Computed values

| crystal | symmetry | system | theory | result |
|---|---|---|---|---|
| PbCa2O4 | #55 | neutral Cu interstitial (Cu_i), 28-atom host supercell | r²SCAN | largest displacement of a host atom 0.738 Å |
| ZnMgO2 | #156 | (11-20) facet, 8.2 Å thick layer | GGA-PBEsol | EA 3.62 eV |